DFT results

When amorphous Ga10Ge5Sb5Te80 is calculated with r2SCAN+D3 (remark: a learned potential made the glass), the formation energy E_f is -0.017 eV atom⁻¹.

We ran DFT (r2SCAN) on amorphous Si91La9 oxynitride with 6% N (remark: a learned potential made the glass) and found that its formation energy E_f is -2.834 eV atom⁻¹.

When non-crystalline 95.8SiO2–4.2Sc2O3 (mol%) is calculated with DFT (r2SCAN) (remark: a learned potential made the glass), the formation energy E_f is -2.959 eV atom⁻¹.

We ran r2SCAN+D3 on non-crystalline Ge18Si16Te46.9Se19.1 (remark: a learned potential made the glass) and found that its formation energy E_f is -0.062 eV atom⁻¹.

We ran DFT (r2SCAN) on amorphous Si52Mg43Y5 oxide (remark: a learned potential made the glass) and found that its formation energy E_f is -2.982 eV atom⁻¹.

We ran DFT (r2SCAN) on non-crystalline 75SiO2–13.1La2O3–11.9Y2O3 (mol%) (remark: a learned potential made the glass) and found that its formation energy E_f is -3.266 eV atom⁻¹.

When non-crystalline Si18S82 is calculated with r2SCAN+D3 (remark: a learned potential made the glass), the formation energy E_f is -0.312 eV atom⁻¹.

When amorphous Si53Mg32Al15 oxide is calculated with DFT (r2SCAN) (remark: a learned potential made the glass), the formation energy E_f is -2.941 eV atom⁻¹.

When non-crystalline 52.9SiO2–19.9Sc2O3–14.7Y2O3–12.5Al2O3 (mol%) is calculated with DFT (r2SCAN) (remark: a learned potential made the glass), the formation energy E_f is -3.340 eV atom⁻¹.

When non-crystalline Si0.64Y0.36O1.661N0.106 is calculated with DFT (r2SCAN) (remark: a learned potential made the glass), the formation energy E_f is -3.106 eV atom⁻¹.

When non-crystalline Si0.66La0.34O1.67N0.107 is calculated with DFT (r2SCAN) (remark: a learned potential made the glass), the formation energy E_f is -3.077 eV atom⁻¹.

We ran DFT (r2SCAN) on amorphous Si91Ti9 oxynitride with 12% N (remark: a learned potential made the glass) and found that its formation energy E_f is -2.663 eV atom⁻¹.

We ran DFT (r2SCAN) on amorphous La56Si35Ti9 oxide (remark: a learned potential made the glass) and found that its formation energy E_f is -3.443 eV atom⁻¹.

When non-crystalline 37.9Al2O3–62.1SiO2 (mol%) is calculated with DFT (r2SCAN) (remark: a learned potential made the glass), the formation energy E_f is -2.996 eV atom⁻¹.

When non-crystalline 53SiO2–20.5Al2O3–26.5MgO (mol%) is calculated with DFT (r2SCAN) (remark: a learned potential made the glass), the formation energy E_f is -2.984 eV atom⁻¹.

We ran r2SCAN+D3 on amorphous As32Sb15Te29.7S23.3 (remark: a learned potential made the glass) and found that its formation energy E_f is -0.004 eV atom⁻¹.

We ran DFT (r2SCAN) on non-crystalline 29.8Al2O3–58.2SiO2–12.1Ta2O5 (mol%) (remark: a learned potential made the glass) and found that its formation energy E_f is -2.980 eV atom⁻¹.

When non-crystalline Si0.35Al0.23Sc0.23Y0.19O1.505N0.113 is calculated with DFT (r2SCAN) (remark: a learned potential made the glass), the formation energy E_f is -3.170 eV atom⁻¹.

We ran r2SCAN+D3 on amorphous Ge35Ga10Si8Te47 (remark: a learned potential made the glass) and found that its formation energy E_f is 0.018 eV atom⁻¹.

When non-crystalline 81SiO2–12.5Al2O3–6.5Ta2O5 (mol%) is calculated with DFT (r2SCAN) (remark: a learned potential made the glass), the formation energy E_f is -2.937 eV atom⁻¹.

We ran DFT (r2SCAN) on non-crystalline Si0.69Sr0.31O1.067N0.415 (remark: a learned potential made the glass) and found that its formation energy E_f is -2.480 eV atom⁻¹.

When non-crystalline 37Al2O3–31.5SiO2–31.5SrO (mol%) is calculated with DFT (r2SCAN) (remark: a learned potential made the glass), the formation energy E_f is -3.153 eV atom⁻¹.

When amorphous Al69Si18Sc13 oxide is calculated with DFT (r2SCAN) (remark: a learned potential made the glass), the formation energy E_f is -3.156 eV atom⁻¹.

When amorphous Ge20Sb11Te35.9Se33.1 is calculated with r2SCAN+D3 (remark: a learned potential made the glass), the formation energy E_f is -0.073 eV atom⁻¹.